Computed values

When the (11-20) facet of ordered CdTe0.2Se0.8 (P3m1) is calculated with r2SCAN, the ionization potential (IP) is 5.7 eV.

When Heusler GdAg2In is calculated with r2SCAN, the total magnetic moment per atom is 0.0 μB per atom.